Q: What does r2SCAN+rVV10 on r2SCAN geometries give for an extra Rh atom in organosilicate glass (SiCOH) with CH2 as a quarter of its bridges (charge 0, mean over cells) (remark: not checked against measurements; the glass is a bond-switching model)?
A: The barrier to migrate 10 Å from its lowest site is 1.24 eV.

Task: estimate the ωB97M-V/SMD//B3LYP-D4 with no outer waters result for [Cr(C2H7O7P2)(H2O)5]²⁺(aq) (octahedral, quartet, ligand bound by 1 phosphoryl O, protonated at alcohol O and phosphoryl O ×3; ligand, in any protonation state: 1-hydroxyethane-1,1-diphosphonate).
Answer: intrinsic atomic orbital charge on Cr 1.59 e, intrinsic atomic orbital charge on the 1-hydroxyethane-1,1-diphosphonate ligand -0.46 e, mean intrinsic atomic orbital charge per water ligand 0.17 e, intrinsic atomic orbital charge on the most positive H 0.452 e and spin population on Cr 2.92

Q: What does PBEsol ΔSCF on HSE06 geometries give for a Ga atom (bonded to 2 N at 1.95 to 1.98 Å and 1 Si at 2.44 Å; 2.3 Å from the defect's centre; 0.3 Å into the GaN from the interface at the Ga face (0001) of GaN) at an N vacancy (charge +1; 1.3 Å into the GaN from the interface at the Ga face (0001) of GaN) in a stack of slab of GaN with SiO2-covered polar faces (remark: atoms' shifts narrowly missed their lab check; one small model of the interface; atoms move off their sites)?
A: The core-level Ga 2p binding-energy shift (relative to the mean line inside the GaN without the defect) is 0.73 eV, the initial-state part of the Ga 2p shift (relative to the mean line inside the GaN without the defect) is 0.73 eV and the final-state (screening) part of the Ga 2p shift (relative to the mean line inside the GaN without the defect) is 0.00 eV.

Q: What does DD-RSH-CAM give for an As_{In} center in tetragonal ordered In0.5Al0.5P (P-4m2)?
A: The emission width at 300 K (hole capture at charge 0) is 0.27 eV.

Q: What does r2SCAN+rVV10 give for the etch step *OH + *OH → *O + H2O(g) (H2O forming from OH and a neighbouring OH; once the site has reacted with 2 HBr) on pristine RuO2(110) surface (1.18 nm² surface cell) (remark: not checked against measurements; a better way to the gas may need less; r2SCAN+rVV10's magnetism here may be an artefact)?
A: The desorption energy of the gaseous product is 2.10 eV.

Task: estimate the DD-r2SCAN result for Tc on Zr's site in monoclinic ZrO2 (P21/c) (net spin 2 μB at charge +1 and 3 μB at charge 0).
Answer: mass-weighted displacement ΔQ between the charge states (+1/0) 3.53 amu^½ Å and largest displacement of an atom between the charge states (+1/0) 0.40 Å

Task: estimate the HISS result for V_Ga near the Al2SiO5/GaN(0001) interface (0.8 Å into the GaN from interface 1 (Ga-face (0001) GaN against Al2SiO5), site bonded to 3 N + 1 O) (remark: one site in one model; the defect moves or rebonds away from this site; includes a wider rearrangement of the stack; not converged with the cell's size; the same calculation in HSE06 missed its lab check).
Answer: effective correlation energy U (charge +3) 1.19 eV and effective correlation energy U (charge +2) -0.19 eV

Q: What does rev-vdW-DF2 + harmonic transition-state theory give for O outdiffusion at Ir(211) (stepped surface) (most weakly bound atom of a 15.1 atoms/nm² O adlayer (11 per cell), the rest remaining adsorbed, from its most stable site at a depth of 2.15–4.3 Å to its most stable subsurface site within 2.15 Å of the surface) (remark: not checked against measurements)?
A: The log10 of the rate constant in s⁻¹ (200 °C) is -4.5, the log10 of the rate constant in s⁻¹ (300 °C) is -1.4 and the log10 of the rate constant in s⁻¹ (400 °C) is 0.8.

Task: estimate the ωB97M-V/SMD//B3LYP-D4 with no outer waters result for aqueous [Ag(C3H3N2)2]⁻ (linear, singlet, ligand bound by 2 ring N; ligand, in any protonation state: imidazole).
Answer: intrinsic atomic orbital charge on Ag 0.60 e and mean intrinsic atomic orbital charge per imidazole ligand -0.80 e

Q: What does DFT-r2SCAN give for the substitutional Cu-S pair (both on Mo sites) in cubic molybdenum (Mo) (Im-3m) (108 sites, pair separation 2.96 Å, site-to-site distance 2.73 Å, zero shared host neighbours)?
A: The shortest S-Mo distance is 2.48 Å and the displacement of S off the lattice site is 0.25 Å.

Task: estimate the DFT-r2SCAN result for an O atom (bonded to 2 In and 1 Ga; 3.86 Å from the defect) at interstitial H (charge +1; as a hydroxyl; nearest metals In at 2.4 Å, Zn at 2.6 Å, In at 2.6 Å, In at 2.9 Å and Ga at 3.0 Å) in non-crystalline In–Ga–Zn oxide with [In]:[Ga]:[Zn] = 3:1:1 (remark: such values missed their lab check; a learned potential made the glass).
Answer: quadrupole coupling C_Q of ¹⁷O 4.31 MHz and field-gradient asymmetry η 0.85

Q: What does harmonic transition-state theory on r2SCAN+rVV10//rev-vdW-DF2 give for the reaction Rh(acac)(cod)* → Rh(cyclo[CH2CH2CHCHCH2CHCHCH])(acac)* + H* on Rh(211) precovered with 7.9 O per nm² (1.78 nm² cell, acac: acetylacetonate, cod: 1,5-cyclooctadiene) (remark: the same calculation in rev-vdW-DF2 missed its lab check on clean surfaces' barriers; the barrier may be too high, as the path starts above the reactants' lowest state; the surface itself rearranges; any barrier to entering the layer is left out; the slab's lower magnetic state isn't used; may be too fast, as any rise to the separated fragments isn't counted)?
A: The log10 of the reaction probability per collision from the gas (300 °C, if the layer doesn't block it) is 0.0.

Task: estimate the HSE06 on r2SCAN geometries result for an O atom (bonded to 2 In and 2 Zn at 1.97 to 2.41 Å) in a-InZnO (In:Zn = 2:1) (pristine, quenched model 5) (remark: such values missed their lab check; a learned potential made the glass).
Answer: quadrupole coupling C_Q of ¹⁷O -2.59 MHz

Task: estimate the harmonic transition-state theory on optB88-vdW//rev-vdW-DF2 result for the reaction Al(CH3)2* → Al(CH3)* + CH3* on Al/Rh-terminated RhAl(110) precovered with 9.9 Al per nm² (1.01 nm² cell) (remark: the same calculation in rev-vdW-DF2 missed its lab check on clean surfaces' barriers; the saddle is mainly another motion than the bond's breaking).
Answer: log10 of the forward rate constant in s⁻¹ (200 °C) 12.6, log10 of the forward rate constant in s⁻¹ (300 °C) 12.6, log10 of the forward rate constant in s⁻¹ (400 °C) 12.6 and log10 of the backward rate constant in s⁻¹ (300 °C, per site at unit coverages) 2.5

Task: estimate the r2SCAN+rVV10 with HSE06 band edges + a hydrogenic model with r2SCAN's band mass result for interstitial Ag in rhombohedral Bi2Te3 (R-3m) (in the growth that favours it most, with chemical potentials relative to the elements of 0 eV for Ag) (remark: a lower state may be missing; not checked against measurements).
Answer: formation energy with Fermi level at valence band top (charge 0) 0.73 eV

Task: estimate the optB88-vdW on rev-vdW-DF2 geometries result for an ordered monolayer of the alcohol C10H5F17O (R-OH → RO* + H*, R = 1H,1H,2H,2H-perfluorodecyl, H* on a surface anion) on bare MgO(100) (2.84 molecules per nm², 1 per cell) (remark: not checked against measurements; protons moved, so the layer isn't quite the equation's product).
Answer: reaction energy per molecule (from the uncoated surface and the gas, negative if favourable) -1.84 eV

Q: What does LAK on r2SCAN geometries give for O-substituted cubic BN (F-43m) ([O] = 2.7×10²¹ cm⁻³, 3.12% of N sites) (non-SOC calculation, ordered array of neutral impurities, host at its undoped r2SCAN lattice constants) (remark: the same calculation in HSE06 missed its lab check)?
A: The optical effective mass (undoped host with as many electrons in rigid bands) is 0.450 m_e and the unscreened plasma energy (undoped host with as many electrons in rigid bands) is 2.85 eV.

Q: What does DFT-HSE06 give for Mn on Zr's site in free-standing monolayer 1T-ZrSe2 (remark: such sites, shapes and spins missed their lab check)?
A: The net spin moment (charge +2) is 3 μB, the distance from the Mn atom to its nearest neighbour, Se (charge +2) is 2.50 Å and the Bader charge of the Mn atom (charge +2) is 1.16 e.

Task: estimate the optB86b-vdW result for a 4-layer stack of BN in Ab Bc Ca Ac stacking (stacking order: bottom → top, anions: uppercase) (remark: not checked against measurements; this method probably binds layers somewhat too strongly).
Answer: interlayer binding energy (per interface) 25.25 meV/Å²

Task: estimate the CCSD(T)//ωB97X-D3(BJ) result for the gas-phase ion-pair formation e⁻ + TeCl(NHtBu) → TeCl⁻ + NHtBu⁺ (rearranged) + e⁻ (remark: not checked against measurements).
Answer: thermochemical threshold energy at 0 K 5.00 eV

Task: estimate the HSE06 at r2SCAN's lattice result for Si_{Hf}–O_{i} in o-hafnium oxide (Pca21) (charge +1, C1 symmetry, local vibrational mode: the only one, mainly a stretch of O-O) (remark: its lab check passed, but had no case like this).
Answer: harmonic wavenumber 1286 cm-1

Q: What does TASK on r2SCAN geometries give for the β polymorph of Ga2O3 (C2/m) with 9.5×10²⁰ tantalum atoms per cm³ in place of 2.5% of its gallium atoms (ordered array of neutral impurities, 6 nearest-neighbor O, pure host's r2SCAN lattice, local symmetry Cs, spin-orbit coupling neglected) (remark: not checked against measurements)?
A: The Fermi level above the conduction band edge is 0.945 eV.

Q: What does RPBE on rescaled r2SCAN geometries give for diffusion of interstitial carbon in hexagonal Ta5N6 (P63/mcm) (in its equilibrium configuration C kicks out a host N atom and occupies its site) (remark: not checked against measurements; the real crystal is probably full of vacancies, unlike this ideal one)?
A: The migration barrier for diffusion in three dimensions (without zero-point energy) is 3.38 eV and the migration barrier for diffusion in three dimensions (with zero-point energy from r2SCAN) is 3.35 eV.

Task: estimate the HSE06 on r2SCAN geometries result for a Zn atom (bonded to 4 O at 1.89 to 2.10 Å) in amorphous In-Zn oxide (In:Zn = 1:3) (defect-free, quenched sample 6) (remark: such values missed their lab check; a learned potential made the glass).
Answer: quadrupole coupling C_Q of ⁶⁷Zn -28.6 MHz

Task: estimate the DFT-r2SCAN result for Ce on Al's site in GaAl3P4 (P-43m) (an ordered alloy).
Answer: unpaired electrons (charge +1) 0.0, unpaired electrons (charge 0) 1 and local moment on the Ce atom (charge 0, in its PAW sphere) 0.93 μB

Q: What does r2SCAN+rVV10 give for an anatase cell of 16 TiO2 units in which vanadium replaces 1 of the titanium atoms and nitrogen replaces 1 of the oxygen atoms (Pm-symmetry configuration, lowest in energy of those found, stress σ = 0) (remark: not checked against measurements)?
A: The mean bond length of Ti is 1.945 Å, the effective coordination number of Ti is 5.9, the mean bond length of V is 1.828 Å and the effective coordination number of V is 4.5.

Task: estimate the DFT-PBEsol result for an ordered alloy with Bi substituting for 1 of 16 Cu atoms in copper (Cu) (Fm-3m) (Cu15Bi (neutral, Im-3m), loaded in tension along [110] with the transverse and shear stresses relaxed).
Answer: true tensile stress (at 1% tensile strain) 1.03 GPa, true tensile stress (at 2.5% tensile strain) 2.31 GPa, true tensile stress (at 5% tensile strain) 3.40 GPa, true tensile stress (at 6.2% tensile strain) 3.58 GPa, true tensile stress (at 6.8% tensile strain) 3.64 GPa and true tensile stress (at 7.5% tensile strain) 3.60 GPa

Q: What does DFT-r2SCAN give for a Ga atom (bonded to 4 O; 3.48 Å from the defect) at an O vacancy holding one H (charge -1; as H on metal; the missing O was bonded to 4 In; nearest metals In at 1.9 Å, In at 2.1 Å, In at 2.4 Å, In at 2.9 Å and Ga at 3.5 Å) in non-crystalline In–Ga–Zn oxide with [In]:[Ga]:[Zn] = 3:2:1 (remark: not checked against measurements; a learned potential made the glass; it may ionize in a larger cell; metals trap two of the electrons, and in HSE06 such forms are almost never as stable as charge +1; without the cell's charged background, about 0.2 eV higher per unit of positive charge; with the core hole its sign may differ)?
A: The initial-state Ga 1s binding-energy shift (relative to its element's mean in the defect-free film) is -0.11 eV and the initial-state Ga 1s binding-energy shift (relative to the same atom without the defect) is -0.26 eV.

Q: What does DFT-HSE06 give for an O vacancy with added F near the interface of amorphous Al2O3 on amorphous SiO2 (2.6 Å into the amorphous Al2O3 from interface 1) (remark: one site in one model; a metastable level; includes a wider rearrangement of the stack; this method missed its lab check)?
A: The transition level above valence band of amorphous Al2O3 (0/-1) is 4.21 eV.

Q: What does r2SCAN+rVV10 give for Cr_ad on free-standing ML InSe (remark: such values missed their lab check)?
A: The transition level above valence band (+2/+1) is -0.43 eV, the transition level below conduction band (+2/+1) is 2.50 eV, the transition level relative to the vacuum level (+2/+1) is -6.70 eV, the transition level above valence band (+1/0) is 1.30 eV, the transition level below conduction band (+1/0) is 0.77 eV and the transition level relative to the vacuum level (+1/0) is -4.97 eV.

Task: estimate the DFT-HSE06 result for a Ga_{P} center in indium phosphide (InP) (charge 0, spin 1, about C3v symmetry, nucleus: In with 3 P at 2.54 to 2.57 Å and 1 Ga at 2.69 Å, 2.69 Å from the atom with the most spin, mean of 3 alike) (remark: the ground state is unsure; the isotropic part lacks core polarization).
Answer: principal ¹¹⁵In hyperfine value (smallest in size) 235 MHz, principal ¹¹⁵In hyperfine value (middle in size) 237 MHz and principal ¹¹⁵In hyperfine value (largest in size) 376 MHz

Q: What does HISS give for near-interfacial V_O in an amorphous Hf0.5Zr0.5O2/SiO2 bilayer, both layers amorphous (0.3 Å into the amorphous Hf0.5Zr0.5O2 from interface 1, total charge 0, reaction: the O vacancy + H2 → 2 H on its cations) (remark: one path at one site in one model; the H2 is bound to the site; not checked against measurements)?
A: The energy of the transition state relative to the neutral site alone and H2 in the gas is 0.70 eV and the energy of the final state relative to the neutral site alone and H2 in the gas is -0.78 eV.